Simulation summary

According to transition-state theory on ωB97M-V//r2SCAN+rVV10, the reaction AsH3(g) + CH3* → AsH2* + CH4(g) (exchange with a surface group; the molecule's H atom bonds to the surface group's C atom, and the rest of the molecule stays on the surface) at a surface In atom on otherwise bare InP(110) (neighbouring P site occupied by H, cell area 1.47 nm²) (remark: not checked against measurements) has a log10 of the rate of crossing the barrier in s⁻¹ (from the gas at 1 Torr, per free site, 400 °C) of -1.4, a log10 of the rate of crossing the barrier in s⁻¹ (from the gas at 1 Torr, per free site, 550 °C) of -0.8, a log10 of the rate of crossing the barrier in s⁻¹ (from the gas at 1 Torr, per free site, 700 °C) of -0.3, a log10 of the rate constant of crossing the barrier in s⁻¹ (from the adsorbed state, 400 °C) of 3.7, a log10 of the rate constant of crossing the barrier in s⁻¹ (from the adsorbed state, 550 °C) of 5.1 and a log10 of the rate constant of crossing the barrier in s⁻¹ (from the adsorbed state, 700 °C) of 6.1.
According to r2SCAN, an Co atom dissolved interstitially in amorphous Sc2O3 (charge q = 0, average of all cells) (remark: not checked against measurements; a learned potential made the glass; a lower path may be missing) has a barrier to migrate 10 Å from its lowest site of 1.74 eV.
At the HISS level, an O monovacancy near the interface of Al2O3-capped, As-terminated In0.5Ga0.5As(001) (3.6 Å into the amorphous Al2O3 from interface 2, the lower As-terminated (001) face of In0.5Ga0.5As against Al2O3, at a site bonded to 3 Al, Fermi level at the VBM of In0.5Ga0.5As, against O2 molecules) (remark: one site in one model; includes a wider rearrangement of the stack; not checked against measurements) shows a formation energy (charge +1) of 6.57 eV.
According to ωB97M-V/SMD//B3LYP-D4, the aqueous oxidation of the Si-Si bond of Si(SiH3)F2-SiH3 (a cluster model of silicon) by HO2⁻ (1 further explicit water, etchant at 1 mol/L, multistep oxidation) (remark: this method missed its lab check; with so few waters the separated reactants lie too high, so the etchant seems too reactive) has a Gibbs energy of the fourth transition state relative to the separated reactants (2 Si-O bonds form, Si-Si breaks, O-O breaks and H transfer, 25 °C) of -31.7 kJ/mol and a Gibbs energy of the product complex relative to the separated reactants (25 °C) of -614.0 kJ/mol.
At the rev-vdW-DF2 level, the elementary step C2H6* + * → C2H5* + H* on W(110) (remark: not checked against measurements) shows a reaction energy (each species adsorbed separately) of -0.80 eV.
According to harmonic transition-state theory on optB88-vdW//rev-vdW-DF2, the reaction MoOBr2* → MoOBr* + Br* on Si-terminated Mo3Si(110) precovered with 11.8 O per nm² (1.35 nm² cell) (remark: the same calculation in rev-vdW-DF2 missed its lab check on clean surfaces' barriers; the surface itself rearranges; the layer rearranges into a higher form than its reference, and a lower one may exist; the layer has a lower arrangement that the search missed; the saddle has no imaginary mode on a rigid slab) has a log10 of the forward rate constant in s⁻¹ (200 °C) of 11.4, a log10 of the forward rate constant in s⁻¹ (300 °C) of 11.5 and a log10 of the forward rate constant in s⁻¹ (400 °C) of 11.7.
At the harmonic transition-state theory on optB88-vdW//rev-vdW-DF2 level, the reaction Ti(N(CH3)2)3(Cp)* → Ti(N(CH3)2)2(Cp)* + N(CH3)2* on Si-terminated C54-TiSi2(111) precovered with 13.2 H per nm² (periodic surface cell of 1.82 square nanometres) (remark: the same calculation in rev-vdW-DF2 missed its lab check on clean surfaces' barriers; the surface itself rearranges; counts from the reactant's rearranged layer; the top may be too high, as its layer is in a higher form than the reactant's; the search may have missed a lower arrangement of the layer; may include a further rebuilding of the surface; may be too fast, as any rise to the separated fragments isn't counted) shows a log10 of the reaction probability per collision from the gas (300 °C, if the layer doesn't block it) of -11.4.
According to r2SCAN, Si (Fd-3m) with Be on 0.781% of the Si sites (3.9×10²⁰ cm⁻³) (periodic array of neutral dopants, at the undoped r2SCAN lattice) (remark: not checked against measurements) has a change from spin-orbit coupling in the Fermi level's depth in the band (undoped host with as many holes in rigid bands) of 0.015 eV.
At the r2SCAN+rVV10 level, one He atom in vitreous La2O3 (at rest in the deepest energy well of a single cell, centered 2.8 Å from the closest atom of the undisturbed matrix, with a closest contact of 2.82 Å between He and La) (remark: a learned potential made the glass) shows a harmonic wavenumber of the guest with the glass held still (highest mode) of 250 cm-1 and a harmonic wavenumber of the guest with the glass held still (2nd highest mode) of 140 cm-1.
According to r2SCAN, an O atom (bonded to 3 In and 2 Zn; 3.41 Å from the defect) at interstitial H (charge +1; as a hydroxyl; nearest metals Zn at 2.4 Å, In at 2.7 Å, In at 2.8 Å, In at 3.0 Å and In at 3.5 Å) in non-crystalline In-Zn oxide of metal composition In:Zn = 5:1 (remark: such values missed their lab check; a learned potential made the glass) has a quadrupole coupling C_Q of ¹⁷O of 1.77 MHz and a field-gradient asymmetry η of 0.35.
According to RPBE on rescaled r2SCAN geometries, Al3Zr (I4/mmm) (D023 structure) (remark: not checked against measurements) has a bulk ballistic conductance per area at 300 K (along [110]) of 0.422 ×10¹⁵ S/m².
According to rev-vdW-DF2, the band of the O-H stretch of weakly hydrogen-bonded OH bonded to Si (one mode per cell) at the reacting site before the step O-SiH3* + H2O → O-SiH2(OH)* + H2 (earlier: SiH3(NiPr2) binds at O-H and loses NiPr2 as HNiPr2) on α-cristobalite SiO2(101) with a single-silanol density of 4.9 nm⁻² (slab model with a cell area of 1.6 nm²) has a mean length of the stretching bonds of 0.974 Å.